Calculated properties

Compound; Symmetry; Case; Functional; Electronic density of states near the Fermi level (within about 0.4 eV) [states/eV per atom]
Ba2Pd4SnSb3; P-4m2; neutral Sb vacancy (4-fold site), 30-atom cell; r²SCAN; 0.538